compound, space group, case, functional, remark, specific surface energy [J/m^2]
Mg3Y3CuSi2 (magnesium yttrium copper silicide), P-62m, "(10-10)-oriented surface, 18.5 Å thick", SOGGA, doubtful: it includes the strain energy of another functional's geometry, 1.48
CoPt2Cu intermetallic, P4/mmm, "(110)-oriented surface, 3.8 Å thick", r2SCAN meta-GGA, -, 2.14